## rutile stannic oxide, Au on the Sn site (Au_Sn), 1E20 defects/cc, defect charge +1, free-carrier scattering off
HSE06 (partly with r2SCAN force constants) + T-matrix and Boltzmann transport results
remark: the same calculation in r2SCAN missed its lab check on dopants that give free carriers; the defect's scattering is probably a little low
mode-averaged phonon-defect scattering rate at 1.5 THz with only the interatomic force constants (IFCs) perturbed: 0.42 ns⁻¹
mode-averaged phonon-defect scattering rate at 2 THz with only the interatomic force constants (IFCs) perturbed: 1.5 ns⁻¹
mode-averaged phonon-defect scattering rate at 3 THz with only the interatomic force constants (IFCs) perturbed: 14 ns⁻¹
mode-averaged phonon-defect scattering rate at 4 THz with only the interatomic force constants (IFCs) perturbed: 42 ns⁻¹
mode-averaged phonon-defect scattering rate at 6 THz with only the interatomic force constants (IFCs) perturbed: 47 ns⁻¹
mode-averaged phonon-defect scattering rate at 8 THz with only the interatomic force constants (IFCs) perturbed: 71 ns⁻¹

## the gas-phase ion-pair formation e⁻ + Ti(NMe2) → Ti⁺ + NMe2⁻ + e⁻
CCSD(T)//ωB97X-D3(BJ) results
remark: not checked against measurements; a ground state's spin is unsure
thermochemical threshold Eth(0 K): 9.39 eV

## pseudomorphic Nb on clean TaC(100), 3 ML film
r2SCAN+rVV10 results
work function, φ: 3.85 eV
shortest adlayer–C(substrate) interatomic distance, first adlayer: 2.17 Å
Bader charge q per atom, first atomic layer: 0.42 e
surface-layer spin moment per atom, magnitude, from Hirshfeld analysis: 0.00 Bohr magnetons
d-band centre of the outermost atomic layer, referenced to the Fermi energy: 0.64 eV

## MoSi2 (molybdenum disilicide) (I4/mmm, #139), C11b phase, (100) equibiaxial tensile strain, relaxed along the plane normal
r2SCAN results
remark: past the first instability in r2SCAN
bond distance r_Mo–Si (bond with the largest elongation, ε_biaxial = 10%): 2.941 Å
bond distance r_Mo–Si (bond with the largest elongation, ε_biaxial = 12%): 3.018 Å
bond distance r_Mo–Si (bond with the largest elongation, ε_biaxial = 13%): 3.059 Å
bond distance r_Mo–Si (bond with the largest elongation, ε_biaxial = 13.5%): 3.077 Å
bond distance r_Mo–Si (bond with the largest elongation, ε_biaxial = 14%): 3.103 Å

## amorphous phase of In-Ga-Zn-O with 4:2:3 cation stoichiometry, O atom (bonded to 3 In and 1 Ga; 3.17 Å from the defect) at interstitial H (charge -1; as H on metal; nearest metals In at 1.9 Å, In at 1.9 Å, Zn at 3.5 Å, Zn at 3.5 Å and In at 3.6 Å)
r2SCAN results
remark: such values missed their lab check; a learned potential made the glass; usually not the lowest form at this charge; includes a lasting rearrangement of the glass
electric quadrupole coupling constant C_Q of the O-17 nucleus: -1.94 MHz
asymmetry parameter η of the electric field gradient tensor: 0.41

## gallium zinc oxide (amorphous, 1 Ga per 5 Zn), O atom (bonded to 1 Ga and 3 Zn; 2.88 Å from the defect) at interstitial H (charge -1; as H on metal; nearest metals Zn at 1.6 Å, Zn at 1.8 Å, Zn at 2.6 Å, Ga at 2.9 Å and Zn at 3.2 Å)
r2SCAN results
remark: not checked against measurements; a learned potential made the glass; usually not the lowest form at this charge; without the cell's charged background, about 0.2 eV higher per unit of positive charge; with the core hole its sign may differ
initial-state contribution to the O 1s binding energy shift from the average over O atoms in the defect-free film: 0.48 eV
initial-state contribution to the O 1s binding energy shift, referenced to the same atom with no defect present: -0.06 eV

## monoclinic HfO2 (P21/c), Ca on Hf's site, net spin 0 μB at charge 0 and 1 μB at charge -1, in a metastable form at charge -1
r2SCAN results
remark: one charge is never the lowest (negative U); one vibration describes it poorly; from an extrapolated curve; such values missed their lab check
mean number of phonons emitted (Huang–Rhys factor) on relaxing in charge state 0 from the charge -1 geometry: 60

## clean Mo(110), reaction SiH3(NiPr2) → SiH2(NiPr2)* + H* (SiH3(NiPr2) = (diisopropylamino)silane) at a full inhibitor layer of (dimethylamino)trimethylsilane (bound by SiMe3(NMe2) → SiC5H14N* + ½ H2; 2.0 per nm²), in-plane cell area 1.54 nm²
rev-vdW-DF2//r2SCAN+rVV10 results
remark: not checked against measurements; other bonds change too; the inhibitors move aside, over an unknown barrier
ΔE_rxn (separated reactants → adsorbed products): -2.65 eV